Q: What does optB88-vdW//rev-vdW-DF2 give for the reaction MoF5* → MoF4* + F* on Si-terminated Mo3Si(110) precovered with 17.7 Si per nm² (1.35 nm² cell) (remark: the same calculation in rev-vdW-DF2 missed its lab check on clean surfaces' barriers; the surface itself rearranges; the barrier may be too high, as the path starts above the reactants' lowest state; the search may have missed a lower arrangement of the layer; the barrier may be too low, as DFT didn't follow the whole path)?
A: The activation energy from the adsorbed reactant is 0.36 eV and the activation barrier for the back reaction starting from separately adsorbed products is 0.88 eV.